{"compound": "CoNiO4Pd2", "space_group": "P2/m, #10", "system": "-1.5% [001] uniaxial strain", "method": "PBEsol", "electronic DOS in a window of about ±0.2 eV centered on the Fermi energy [states/eV per atom]": 0.524, "spin polarisation of the electronic states near the Fermi level [%]": 51.20, "largest local magnetic moment (spin contribution) [μB]": 0.606, "strain energy per atom [meV per atom]": 2.426, "tension-positive uniaxial stress [GPa]": -4.850}
{"compound": "AgIn", "space_group": "C2/m, #12", "system": "(001) plane strained biaxially by -1.5%", "method": "r2SCAN", "electronic DOS in a window of about ±0.2 eV centered on the Fermi energy [states/eV per atom]": 0.285, "⟨vF⟩ [10⁵ m/s]": 12.66, "⟨σ∥⟩ (tension positive) [GPa]": -1.538}